First-principles data

formula & system & theory & remark & result \\
\hline
C$_{2}$H$_{2}$(ads) → 2 CH(ads) on Ru(0001) with 3.9 preadsorbed O atoms per nm² & 1.02 nm² cell & optB88-vdW//rev-vdW-DF2 & the same calculation in rev-vdW-DF2 missed its lab check on clean surfaces' barriers & activation barrier from the adsorbed reactant 0.87 eV; reverse activation barrier from the separately adsorbed products 0.86 eV; energy of the transition state less that on the clean surface, both relative to the gas 0.62 eV \\
the reaction BBr* → B* + Br* on Mo(110) & - & optB88-vdW//rev-vdW-DF2 & the same calculation in rev-vdW-DF2 missed its lab check & activation barrier from the adsorbed reactant 0.10 eV \\